## Cs2P4O11 (C2, monoclinic)
DD-r2SCANH with spin-orbit coupling results
calculated band gap: 9.6 eV

## defect chalcopyrite cadmium indium selenide (I-4, tetragonal)
r2SCAN+rVV10 results
calculated band gap: 1.4 eV
lab value: band gap = 1.3 eV (β, indirect, absorption edge)